Calculated properties

an optimally tuned hybrid (PBE-based) gives PbBi12O20 in I23 an optimally tuned αSR of 16.0 % and a quadratic spread of the Wannier function used to tune the functional of 1.71 Å².
an optimally tuned hybrid (PBE-based) predicts that orthorhombic antimony trifluoride (SbF3) in Aea2 has an optimally tuned αSR of 42.3 % and a quadratic spread of the Wannier function used to tune the functional of 2.33 Å².
an optimally tuned hybrid (PBE-based) gives monoclinic KSbS2 in C2/c an optimally tuned αSR of 27.3 % and a quadratic spread of the Wannier function used to tune the functional of 2.02 Å².
an optimally tuned hybrid (PBE-based) predicts that SrPbS2 in R-3m has an optimally tuned αSR of 26.0 % and a quadratic spread of the Wannier function used to tune the functional of 3.24 Å².